DFT results

GGA-PBEsol predicts that Bi2OSe2 (Cmc21) (remark: doubtful) has an orientationally averaged electronic relative permittivity ε_r,∞ of 15.16 and a directionally averaged long-wavelength refractive index of 3.894.

AK13 gives Ca₂MgO₃ (P-3m1) an orientationally averaged electronic relative permittivity ε_r,∞ of 3.278, a directionally averaged long-wavelength refractive index of 1.810 and a signed birefringence (n_ε − n_ω) of -0.001.

GGA-PBEsol predicts that Ca₆SeTeS₄ (C2) has an orientationally averaged electronic relative permittivity ε_r,∞ of 5.647 and a directionally averaged long-wavelength refractive index of 2.376.

GGA-PBEsol predicts that Cs₂Au₂Zn₂Te₃Se (Cm) has an orientationally averaged electronic relative permittivity ε_r,∞ of 6.800 and a directionally averaged long-wavelength refractive index of 2.608.

r2SCAN+D4 gives CaAlInO₄ (P2₁/m) an orientationally averaged electronic relative permittivity ε_r,∞ of 3.475 and a directionally averaged long-wavelength refractive index of 1.864.

GGA-PBEsol gives CdZnS₂ (R3m) (+4.5% shear strain between [0001] and [11-20]) (remark: doubtful) an orientationally averaged electronic relative permittivity ε_r,∞ of 6.330 and a directionally averaged long-wavelength refractive index of 2.516.

r2SCAN+D3(BJ)-ATM gives SrZnSeO₅ (C2/c) an orientationally averaged electronic relative permittivity ε_r,∞ of 4.157 and a directionally averaged long-wavelength refractive index of 2.039.

GGA-PBEsol gives InMoO₄F (C2/m) an orientationally averaged electronic relative permittivity ε_r,∞ of 3.033 and a directionally averaged long-wavelength refractive index of 1.742.

GGA-PBEsol gives RbMgH₂Cl (P4/mmm) an orientationally averaged electronic relative permittivity ε_r,∞ of 3.489, a directionally averaged long-wavelength refractive index of 1.868 and a signed birefringence (n_ε − n_ω) of -0.048.

GGA-PBEsol gives SrAg₂Se₂ (I4/mmm) (remark: doubtful) an orientationally averaged electronic relative permittivity ε_r,∞ of 11.37 and a directionally averaged long-wavelength refractive index of 3.372.

r²SCAN gives Na₂LiInBrCl₅ (P1) an orientationally averaged electronic relative permittivity ε_r,∞ of 2.650 and a directionally averaged long-wavelength refractive index of 1.628.

GGA-PBEsol gives HfCl4 (I41/amd) an orientationally averaged electronic relative permittivity ε_r,∞ of 4.792, a directionally averaged long-wavelength refractive index of 2.189 and a signed birefringence (n_ε − n_ω) of -0.156.